DFT results

added Rh atom in a-HfSiO₄, q = 0 e, averaged over the simulation cells by r2SCAN (remark: a learned potential made the glass) -> Bader atomic charge of Rh at the TS of the hop 0.22 e, N↑ − N↓ at the saddle point of migration 1 Bohr magnetons, Rh nearest-neighbor distance at the top of the migration barrier 2.15 Å, distortion energy of the amorphous matrix at the saddle point for migration 1.07 eV
reaction Ir(Cp)* → Ir(cyclo[CCHCHCHCH])* + H* on Ir(111) by harmonic transition-state theory on RPBE//rev-vdW-DF2 -> log10 k_fwd (s⁻¹) at 200 °C -5.1, log10 k_fwd (s⁻¹) at 300 °C -2.1, log10 k_fwd (s⁻¹) at 400 °C 0.0, 300 °C reverse rate constant per site at unit coverages, log10(k/s⁻¹) 10.4